First-principles data

According to r2SCAN+U+rVV10, RbBaFe2Br8 (P-1) has an average Bader volume per Rb atom of 31.8 Å3, an average Bader volume per Ba atom of 28.2 Å3, an average Bader volume per Fe atom of 13.2 Å3 and an average Bader volume per Br atom of 38.5 Å3.